| formula | symmetry | case | theory | remark | result |
|---|---|---|---|---|---|
| monoclinic O₂Zr | - | Fe incorporated on the Zr sublattice (FeZr), charge 0, spin 2, about C1 symmetry, nucleus: Zr with 7 O at 2.04 to 2.27 Å, 3.15 Å from the atom with the most spin | DD-PBE0 on HSE06 geometries | the ground state is unsure | net spin on the atom (in its Voronoi cell) 0.002 electrons |
| gaseous Cu(O2CH) | - | name: (formato)copper | ωB97M-V//ωB97X-D3(BJ) | - | ground-state spin multiplicity 1 |
| (In, Nb)-codoped t-Hf₀.₅Zr₀.₅O₂ (P42/nmc) with dopants on 12.5% and 12.5% of cation sites, respectively | - | zero pressure, one Hf₁₂Zr₁₂In₄Nb₄O₆₄ SQS | r2SCAN+rVV10 | this method missed its lab check; the cell is held, and may deform if free; linear only in small fields; functionals disagree widely | mean static permittivity (at fixed strain) 98.9; lowest principal static permittivity (at fixed strain) 18.2; middle principal static permittivity (at fixed strain) 70.4; highest principal static permittivity (at fixed strain) 208.0 |
| 3C-SiC | F-43m | Co on C's site, charge +1, Co relaxed off the site, like an interstitial beside a vacancy, no free-carrier scattering, 1e20 defects/cm³ | PBEsol (partly with r2SCAN force constants) + T-matrix and Boltzmann transport | the same calculation in r2SCAN missed its lab check on dopants that give free carriers; the defect's scattering is probably a little low; may not be converged in the phonon mesh; from a small supercell, whose images affect the defect strongly; rough, as a distortion around the defect is nearly unstable | reduction of the lattice thermal conductivity at 300 K 74 %; added thermal resistivity at 300 K 5.9 m K/kW |
| β-ZrF₄ (100) facet | - | reaction ZrI2* + F* + HI(g) → ZrI3* + HF(g) at a top Zr atom (originally bonded to 6 F), lateral cell area of 1.54 nm² | HSE06-D3(BJ)//r2SCAN+rVV10 | not checked against measurements | reaction energy of the ligand's uptake 1.08 eV |
| dehydrogenation of Hacac* to acac* and H* over Ir(211) | - | Hacac: acetylacetone (enol), acac: acetylacetonate | r2SCAN+rVV10//rev-vdW-DF2 | the same calculation in rev-vdW-DF2 missed its lab check | activation barrier from the adsorbed reactant 0.74 eV; energy of the transition state relative to the gas-phase reactant -2.03 eV |
| Si4O5N2 on Si(001) | - | Si atom (bonded to 1 H at 1.67 Å and 4 Si at 2.35 to 2.54 Å; bonded to the added H; 8.8 Å into the Si from the interface) at interstitial H (charge -1; 7.9 Å into the Si from the interface) in a stack | HSE | one small model of the interface | intrinsic-atomic-orbital (IAO) charge of Si (ground state) 0.08 e |
| polar orthorhombic (Pca21) ZrO2 with Bi on 12.5% of the cation sites and compensating vacancies on 3.12% of the O sites | - | stress-free, one quasi-random Zr28Bi4O62 cell, uniform polarization reversal with oxygen crossing the cation planes, through Pbcm | r²SCAN | not checked against measurements | switching barrier 160.9 meV per formula unit; energy of the reversed state relative to the start, with the dopants left in place 31.6 meV per formula unit; spontaneous polarization (half the charge switched along c) 72.0 μC/cm² |
| a-In–Ga–Zn–O with cation ratio In:Ga:Zn = 1:3:2 | - | Zn atom (neighbours O at 1.92, 1.93, 1.96 and 2.08 Å; nearest metal Zn at 2.78 Å; 3.02 Å from the defect) at interstitial H (charge 0; as H on metal; nearest metals In at 2.2 Å, Ga at 2.7 Å, Ga at 2.9 Å, Zn at 3.0 Å and Zn at 3.0 Å) | LAK on r2SCAN geometries | a learned potential made the glass; this form is never the stable one in HSE06 | net s spin on the atom (in its PAW sphere) -0.001 electrons; net p spin on the atom (in its PAW sphere) -0.001 electrons; net d spin on the atom (in its PAW sphere) 0.000 electrons |
| OH-terminated amorphous SiO₂ (4.1 OH nm⁻²) | - | C atom (in a molecule with no bond to the surface; bonded to 2 C; one of 2 alike) of intact adsorbed 3-hexyne, coverage = 0.69/nm2 | r2SCAN+rVV10 | one small patch, and a learned potential made the glass; the surface is metastable, as it has a lower form | shortest bond length C-C 1.21 Å; longest bond length C-C 1.46 Å; height above the adsorbate-free surface's top heavy atom 1.3 Å |
| pristine RuAl (110) facet | - | C atom (bonded to H, N and 2 C; one of 2 alike) of intact adsorbed SiH3(NiPr2), coverage = 1.00/nm2 | r2SCAN ΔSCF on r2SCAN+rVV10 geometries | not checked against measurements; at best metastable, as a reacted form is lower | core-level C 1s binding-energy shift (relative to C bonded to H, N and 2 C in gaseous SiH3(NiPr2), after adding the adsorbate-free surface's work function) -0.77 eV; initial-state part of the C 1s shift (relative to C bonded to H, N and 2 C in gaseous SiH3(NiPr2), after adding the adsorbate-free surface's work function) 0.99 eV; final-state (screening) part of the C 1s shift (relative to C bonded to H, N and 2 C in gaseous SiH3(NiPr2), after adding the adsorbate-free surface's work function) -1.76 eV |
| clean copper (111) surface | - | reaction OctSH → C8H17S* + H* (by S-H scission; OctSH = 1-octanethiol), lateral cell area: 1.48 nm² | r2SCAN+rVV10 | - | Bader charge of the reacting S atom at the transition state -0.27 e; Bader charge of the reacting H atom at the transition state -0.03 e |
| antipolar orthorhombic (Pbca) Hf0.5Zr0.5O2 with Y on 6.25% of the cation sites and F on 3.12% of the anion sites | - | stress-free, one quasi-random Hf15Zr15Y2O62F2 cell | HSE06 on r2SCAN+rVV10 geometries | not checked against measurements | highest filled level relative to the polar Pca21 phase's (aligned at the anions) -0.11 eV; lowest empty level relative to the polar Pca21 phase's (aligned at the anions) -0.16 eV |
| Si₂Cl₆* dissociation into SiCl₂SiCl₃* and Cl* on the Si-terminated (112) surface of tetragonal MoSi₂ with 9.7 preadsorbed O atoms per nm² | - | simulation cell of 1.24 nm² in the surface plane | RPBE//rev-vdW-DF2 | not checked against measurements; the surface itself rearranges; the layer rearranges into a lower form than its reference; the layer has a lower arrangement that the search missed; the search may have missed a lower arrangement of the layer; may include a further rebuilding of the surface | reaction energy (each species adsorbed separately) -0.90 eV |
| L21 MgNi₂Sn | - | r²SCAN geometry | r2SCAN+SOC + Boltzmann transport with a constant mean free path | not checked against measurements | transverse orbital magnetoresistance Δρ/ρ (averaged over three axes, with field times mean free path at 100 T nm) 0.67 %; transverse orbital magnetoresistance Δρ/ρ (averaged over three axes, with field times mean free path at 1000 T nm) 18 %; longitudinal orbital magnetoresistance Δρ/ρ (averaged over three axes, with field times mean free path at 100 T nm) 0.15 %; longitudinal orbital magnetoresistance Δρ/ρ (averaged over three axes, with field times mean free path at 1000 T nm) 6.2 % |
| the reaction Ti(C2H5)CpCl2* + H* → TiCpCl2* + C2H6* on Al-terminated Al3Ti(110) | - | - | r2SCAN+rVV10//rev-vdW-DF2 | the same calculation in rev-vdW-DF2 missed its lab check; a bond is so stretched that an adsorbate may be little more than its pieces; the barrier may be far too high, as the path may not begin at the reactant's lowest pose; the path may not begin at the reactant's pose | activation barrier from the separately adsorbed reactants 0.95 eV |